First-principles data

(11-20) hexagonal ZrWN2 surface (space group P-6m2), slab thickness = 5.5 Å
functional: DFT-PBEsol
surface formation energy: 0.99 J m⁻²

(110) tetragonal TiPd2Zn surface (space group P4/mmm), slab thickness = 9.1 Å
functional: DFT-PBE
remark: doubtful: it includes the strain energy of another functional's geometry
surface formation energy: 1.33 J m⁻²

(100) tetragonal VTaO4 surface (space group I-4m2), slab thickness = 5.8 Å
functional: SevenNet-l3i5 (machine-learned potential)
surface formation energy: 0.93 J m⁻²

(11-20) rhombohedral HfSiC2 surface (space group R3m), slab thickness = 11.5 Å
functional: DFT-PBEsol
surface formation energy: 1.48 J m⁻²

(0001) phenacite-type Ge3N4 surface, slab thickness = 6.2 Å
functional: DFT (LDA)
surface formation energy: 2.35 J m⁻²

zinc-blende ZnSe (space group F-43m), (110) surface, 18.3 Å film
functional: Stillinger-Weber (force field)
surface formation energy: 0.95 J m⁻²
measured: surface energy 0.6 J/m² ((110) face, fracture energy, fracture experiments)

(100) α-PbO2-type SnO2 surface, slab thickness = 9.5 Å
functional: DFT-PBE
remark: doubtful: it includes the strain energy of another functional's geometry
surface formation energy: 1.72 J m⁻²

(110) CsCl-type LiAg surface (space group Pm-3m), slab thickness = 4.4 Å
functional: r2SCAN+D3(BJ)
surface formation energy: 0.92 J m⁻²

(11-20) hexagonal WN surface (space group P-6m2), slab thickness = 8.6 Å
functional: DFT-r2SCAN
remark: doubtful: it includes the strain energy of another functional's geometry
surface formation energy: 1.82 J m⁻²

(010) monoclinic Pt2AgCu4Al3 surface (space group Cm), slab thickness = 8.4 Å
functional: DFT-r2SCAN
remark: doubtful: it includes the strain energy of another functional's geometry
surface formation energy: 1.36 J m⁻²

(100) R-Nb2O5 surface (space group C2/m), slab thickness = 19.4 Å
functional: DFT-PBEsol
remark: doubtful: it includes the strain energy of another functional's geometry
surface formation energy: 0.80 J m⁻²

(11-20) trigonal CdZn2SSe2 surface (space group P3m1), slab thickness = 6.0 Å
functional: DFT-PBEsol
surface formation energy: 0.44 J m⁻²

GaAl3PAs3 (space group Cm), (010) surface, 4.0 Å film
functional: SCAN
remark: doubtful: it includes the strain energy of another functional's geometry
surface formation energy: 0.70 J m⁻²

(110) tetragonal YSc4N5 surface (space group I4/m), slab thickness = 15.3 Å
functional: LAK
remark: doubtful: it includes the strain energy of another functional's geometry
surface formation energy: 1.99 J m⁻²

(001) monoclinic PtNi2 surface (space group P2/m), slab thickness = 18.8 Å
functional: MEAM (force field)
surface formation energy: 1.59 J m⁻²

(11-20) trigonal TiCoNi2Al2 surface (space group P3m1), slab thickness = 4.1 Å
functional: SevenNet-0 (machine-learned potential)
surface formation energy: 1.65 J m⁻²

(110) orthorhombic FeCoB surface (space group Fmmm), slab thickness = 7.1 Å
functional: DFT-r2SCAN
remark: doubtful: it includes the strain energy of another functional's geometry
surface formation energy: 2.62 J m⁻²

(001) α-MgH2 surface, slab thickness = 12.0 Å
functional: rev-vdW-DF2
remark: doubtful: it includes the strain energy of another functional's geometry
surface formation energy: 0.82 J m⁻²

(010) monoclinic Sc2TiSiO7 surface (space group Cm), slab thickness = 4.4 Å
functional: DFT-PBE
surface formation energy: 1.29 J m⁻²

(110) rock salt AlAs surface, slab thickness = 13.0 Å
functional: PET-OMAD-S (machine-learned potential)
surface formation energy: 0.86 J m⁻²

(001) tetragonal LiCoAs surface (space group P4/nmm), slab thickness = 6.1 Å
functional: PET-OMat-S (machine-learned potential)
surface formation energy: 0.28 J m⁻²

Ti2CSn MAX phase (space group P63/mmc), (11-20) surface, 7.9 Å film
functional: DFT-r2SCAN
remark: doubtful: it includes the strain energy of another functional's geometry
surface formation energy: 2.07 J m⁻²

(001) cubic W surface (space group Pm-3n), slab thickness = 8.2 Å
functional: PET-MAD-S 1.6 (machine-learned potential)
surface formation energy: 3.65 J m⁻²
measured: W (Im-3m): mean surface energy 2.9 J/m² (crystal-vapor)

(010) orthorhombic NaLiO8Cl2 surface (space group Amm2), slab thickness = 10.2 Å
functional: DFT-PBE
surface formation energy: 0.08 J m⁻²